Computed values

Bi on top of Ga₂AsSb(001) by r2SCAN with HSE06 band edges (remark: this method failed a lab check: a barrier's change between two contacts on one III–V crystal; this method failed a lab check: a barrier's change between two nitrides or other such compounds on Si or Ge) -> electron barrier 0.0160 eV, hole barrier 0.396 eV
1L MoTe₂/Re(0001) by r2SCAN+rVV10 with HSE06 band edges (remark: this method failed a lab check: a barrier's change between two contacts, against spectra) -> electron barrier 0.590 eV, hole barrier 0.786 eV
Os(0001)/ZnO(10−10) (wurtzite structure) by r2SCAN+rVV10 with HSE06 band edges -> electron barrier 0.298 eV
Al(111)/MgF₂(100) (rutile structure) by r2SCAN+rVV10 with HSE06 band edges -> electron barrier 2.06 eV
1L SnS₂/TiN(100) by r2SCAN+rVV10 with HSE06 band edges (remark: this method failed a lab check: a barrier's change between two contacts, against spectra) -> electron barrier 0.133 eV, hole barrier 2.33 eV
ZrIr₃(110)/Li₃Sb(110) contact by r2SCAN+rVV10 with HSE06 band edges (remark: this method failed a lab check: a barrier's change between two metals on one substrate) -> electron barrier 0.706 eV, hole barrier 0.322 eV
Al(111)/Lu₂Si₂O₇(010) contact, fit 3 by r2SCAN+rVV10 with HSE06 band edges (remark: this method failed a lab check: a barrier's change between two metals on one substrate) -> electron barrier 1.60 eV, hole barrier 5.12 eV
Fe₃Si on top of GaP(100) by r2SCAN with HSE06 band edges (remark: this method failed a lab check: a barrier's change between two contacts on one III–V crystal; this method failed a lab check: a barrier's change between two nitrides or other such compounds on Si or Ge) -> electron barrier 0.903 eV, hole barrier 1.33 eV
CuAu₃(100)/AgInTe₂(001) contact by r2SCAN+rVV10 with HSE06 band edges (remark: this method failed a lab check: a barrier's change between two metals on one substrate) -> electron barrier 0.520 eV, hole barrier 0.277 eV
1L MoSSe (Se side down)/In(101) by r2SCAN+rVV10 with HSE06 band edges (remark: this method failed a lab check: a barrier's change between two contacts, against spectra) -> electron barrier 0.539 eV, hole barrier 1.41 eV
monolayer ZrS3 on Ag(110) by r2SCAN+rVV10 with HSE06 band edges (remark: this method failed a lab check: a barrier's change between two contacts, against spectra) -> electron barrier 0.0172 eV, hole barrier 2.01 eV
Pt(111)/cubic ZrO₂(111) contact by r2SCAN+rVV10 with HSE06 band edges (remark: this method failed a lab check: a barrier's change between two metals on one substrate) -> electron barrier 2.29 eV, hole barrier 2.70 eV
1L WS₂/CuZn(110) by r2SCAN+rVV10 with HSE06 band edges (remark: this method failed a lab check: a barrier's change between two contacts, against spectra) -> electron barrier 0.533 eV, hole barrier 1.53 eV
1L InSe/Cd(0001) by r2SCAN+rVV10 with HSE06 band edges (remark: this method failed a lab check: a barrier's change between two contacts, against spectra) -> electron barrier 0.0419 eV, hole barrier 2.37 eV
Fm-3m Al(111) on P-3m1 Ag2BaS2(0001) by r2SCAN+rVV10 with HSE06 band edges (remark: this method failed a lab check: a barrier's change between two metals on one substrate) -> electron barrier 0.402 eV, hole barrier 1.58 eV
HfH₂(101)/ZnGeP₂(100) contact by r2SCAN+rVV10 with HSE06 band edges (remark: this method failed a lab check: a barrier's change between two metals on one substrate) -> electron barrier 1.20 eV, hole barrier 0.669 eV
I4/mmm MoSi2(001) on R-3m AgScO2(01-12), fit 2 by r2SCAN+rVV10 with HSE06 band edges (remark: this method failed a lab check: a barrier's change between two metals on one substrate) -> electron barrier 1.01 eV, hole barrier 2.51 eV
Be on top of CdZnTe₂(110) by r2SCAN with HSE06 band edges (remark: this method failed a lab check: a barrier's change between two contacts on one III–V crystal; this method failed a lab check: a barrier's change between two nitrides or other such compounds on Si or Ge) -> electron barrier 0.688 eV, hole barrier 0.789 eV
Au(001)/ZrO₂(001) (baddeleyite structure) by r2SCAN+rVV10 with HSE06 band edges -> electron barrier 1.71 eV [experiment: Au on ZrO2: Schottky barrier for electrons = 3.5 eV (ALD film on (100) Si, internal photoemission)]
Cu(110)/IrAs₃(110) contact by r2SCAN+rVV10 with HSE06 band edges (remark: this method failed a lab check: a barrier's change between two metals on one substrate) -> electron barrier 1.12 eV, hole barrier -0.388 eV
P63/mmc Cr2AlC(0001) on P63/mmc WS2(0001) by r2SCAN+rVV10 with HSE06 band edges (remark: this method failed a lab check: a barrier's change between two metals on one substrate) -> electron barrier 0.596 eV, hole barrier 0.908 eV
V(110)/Sc₂O₃(110) (bixbyite structure) by r2SCAN+rVV10 with HSE06 band edges -> electron barrier 1.40 eV
Nd(0001)/RbTmS₂(10-14) contact by r2SCAN+rVV10 with HSE06 band edges (remark: this method failed a lab check: a barrier's change between two metals on one substrate; 4f levels left out) -> electron barrier 0.275 eV, hole barrier 2.91 eV
Pt(100)/hexagonal CuAlO₂(10-10) contact by r2SCAN+rVV10 with HSE06 band edges (remark: this method failed a lab check: a barrier's change between two metals on one substrate) -> electron barrier 1.92 eV, hole barrier 1.58 eV
amorphous AlO₁.₂₉N₀.₁₄/GaN by r2SCAN with hybrid band edges (remark: a learned potential made the glass; this method failed a lab check: barrier for electrons) -> electron barrier 2.30 eV
Ag₃Sn(001)/Si(100) contact by r2SCAN+rVV10 with HSE06 band edges (remark: this method failed a lab check: a barrier's change between two metals on one substrate) -> electron barrier 0.616 eV, hole barrier 0.500 eV
RuAl(110)/Sr-terminated SrZrO₃(101) (orthorhombic perovskite structure) by r2SCAN+rVV10 with HSE06 band edges -> electron barrier 1.75 eV
ZrSi₂(010)/SiO₂(101) [P4₃2₁2] contact, fit 3 by r2SCAN+rVV10 with HSE06 band edges (remark: this method failed a lab check: a barrier's change between two metals on one substrate) -> electron barrier 2.82 eV, hole barrier 4.77 eV
TiAl₃(101)/InSbS₃(001) contact by r2SCAN+rVV10 with HSE06 band edges (remark: this method failed a lab check: a barrier's change between two metals on one substrate) -> electron barrier -0.0624 eV, hole barrier 2.21 eV
TiN(100)/Ba₂ZrS₄(001) contact by r2SCAN+rVV10 with HSE06 band edges (remark: this method failed a lab check: a barrier's change between two metals on one substrate) -> electron barrier -0.224 eV, hole barrier 1.59 eV
MnIr(101)/TaBO₄(110) contact by r2SCAN+rVV10 with HSE06 band edges (remark: this method failed a lab check: a barrier's change between two metals on one substrate) -> electron barrier 1.33 eV, hole barrier 3.96 eV
WC(10-10)/Bi₁₂GeO₂₀(110) contact by r2SCAN+rVV10 with HSE06 band edges (remark: this method failed a lab check: a barrier's change between two metals on one substrate) -> electron barrier 2.34 eV, hole barrier 1.03 eV